{"formula": "an adatom of Se on free-standing monolayer WSe2 (2H) under 4% biaxial tension", "xc": "hybrid DFT (HSE06)", "remark": "not checked against measurements", "binding energy of the free neutral atom to the sheet (positive if bound) [eV]": 1.00}
{"formula": "free-standing 2H-MoS2 monolayer with an adsorbed Br atom", "xc": "rev-vdW-DF2", "remark": "not checked against measurements", "binding energy of the free neutral atom to the sheet (positive if bound) [eV]": 0.81}